Simulation summary

Calculations on orthorhombic RuWO5 (Amm2) (+1.12% shear, axes [010] and [001]) with AM05 yield a density of states within about 0.2 eV of the Fermi level of 0.246 states/eV per atom.

Calculations on trigonal CoPd (P3m1) ((11-20)-plane biaxial strain: +2%) with RPBE yield a density of states within about 0.2 eV of the Fermi level of 1.187 states/eV per atom, a spin polarisation near the Fermi level of -65.63 % and a largest spin moment on one atom of 2.025 μB. In the lab, unstrained CoPd (phase not stated) shows an ordered moment of 2 μB (for Co, neutron diffraction).

With PBE+D3(BJ), we obtain for monoclinic Al4Se3Te3 (P2/m) ((001)-plane biaxial strain: +1%) a density of states within about 0.2 eV of the Fermi level of 0.197 states/eV per atom, an energy relative to the unstrained cell of 1.883 meV/atom and a mean in-plane stress, positive in tension of 1.274 GPa.

Calculations on tetragonal PtCd4 (P4/nbm) with DFT-PBEsol (remark: doubtful) yield a density of states within about 0.2 eV of the Fermi level of 0.271 states/eV per atom.

With DFT (LDA), we obtain for trigonal CrSe2 (chromium diselenide) (P-3m1) a density of states within about 0.2 eV of the Fermi level of 0.618 states/eV per atom, a mean Fermi velocity of 3.399 10⁵ m/s, a spin polarisation near the Fermi level of 74.93 % and a largest spin moment on one atom of 2.276 μB.

With DFT-PBE, we obtain for CuTiPSb (P3m1) (at 2 GPa) a density of states within about 0.2 eV of the Fermi level of 0.398 states/eV per atom and a mean Fermi velocity of 5.557 10⁵ m/s.

With DFT (LDA), we obtain for a nanosheet of HfNbSeSTe2 (ΔL/L_0 = +4.8% along the in-plane direction orthogonal to a shortest lattice vector, other dimensions clamped) (remark: doubtful) a density of states within about 0.2 eV of the Fermi level of 0.619 states/eV per atom.

With DFT-PBE, we obtain for cubic CdSb (cadmium monoantimonide) (F-43m) a density of states within about 0.2 eV of the Fermi level of 0.862 states/eV per atom, a mean Fermi velocity of 5.753 10⁵ m/s and an energy relative to the Pbca structure of 219.8 meV/atom.